* (101) surface of α-cristobalite SiO₂ with 4.9 Q³ silanols/nm², band of the bend of OH bonded to Si (mixed with the motion of the slab's own bonds; one mode per cell) at the reacting site before the step O-MoCl4* + H2O → O-MoCl3(OH)* + HCl (earlier: MoCl5 binds at O-H and loses Cl as HCl), cell covering 1.6 square nanometres: r²SCAN+rVV10 (remark: such values missed their lab check in r2SCAN+rVV10) harmonic wavenumber 986 cm-1
* (001) face of silicon (2×1 structure, rest of the surface covered with H), band of the twist of BH2 bonded to Ge and Si (one mode per cell) at the reacting site after the step BH3(g) → BH2* + H* (at the two atoms of one dimer (bare Si and bare Ge)), cell covering 2.4 square nanometres: PBEsol (remark: the product may have lower forms) harmonic wavenumber 654 cm-1